DFT results

Task: estimate the HSE06+D3(BJ) result for a nanosheet of Nb1 Te5 [Cmcm] (2 layers).
Answer: theoretical Eg 0.0 eV